DFT results

Calculations on Mo4Ti3 (space group I4/mmm, #139) (P = 2.5 GPa) with r2SCAN+SOC yield a calculated band gap of 0.00 eV.

With GGA-PBEsol, we obtain for ordered Ge0.5Si3.5C (space group R3m, #160) ((11-20)-plane biaxial strain: -0.5%) a calculated band gap of 0.00 eV.

With optB88-vdW, we obtain for BaS4Sn3 (space group Cmmm, #65) a calculated band gap of 0.17 eV.

Calculations on Cu2HgS3SnTe (space group Cm, #8) ([001], [010] shear strain component = +3.6%) with HSE06 (remark: doubtful) yield a calculated band gap of 0.51 eV.

With r²SCAN, we obtain for Al2Ga2S5Se (space group C2, #5) ((001)-plane biaxial strain: -1.5%) a calculated band gap of 1.42 eV.

Calculations on CuMg2O6Rh (space group R3, #146) (ε_[11-20] = +3%, uniaxial) with GGA-PBEsol yield a calculated band gap of 0.00 eV.

With LDA, we obtain for Cd2Sn2Sr (space group P21/m, #11) a calculated band gap of 0.00 eV.

Calculations on La2CuO4 (space group Cmce) (+1.5% shear strain between [001] and [100]) with GGA-PBEsol yield a calculated band gap of 0.00 eV.

Calculations on Au3Cr (space group Pm-3m, #221) with LDA yield a calculated band gap of 0.00 eV.

Calculations on AISe (AgInSe2) (space group P42/m, #84) with r²SCAN yield a calculated band gap of 2.40 eV. In the lab, AgInSe2 (chalcopyrite, I-42d) shows a band gap of 1.24 eV (300 K).

Calculations on Al4Co5NiTi2 (space group I4/mmm, #139) (ε_[001] = +1.5%, uniaxial) with r²SCAN yield a calculated band gap of 0.00 eV.

Calculations on Ge5MoRh4 (space group P4/mmm, #123) with LDA yield a calculated band gap of 0.00 eV.

Calculations on CaCuRuSi2 (space group C2, #5) with r²SCAN yield a calculated band gap of 0.00 eV.

With r2SCAN+SOC, we obtain for Al3GaP2Sb2 (space group Amm2, #38) a calculated band gap of 0.67 eV.

Calculations on Al4CuNiRh6 (space group I4/mmm, #139) ((001)-plane biaxial strain: -1.2%) with GGA-PBEsol yield a calculated band gap of 0.00 eV.

Calculations on B5AlN4P2 (space group R3) (+1% biaxial strain in the (0001) plane) with r²SCAN yield a calculated band gap of 2.79 eV.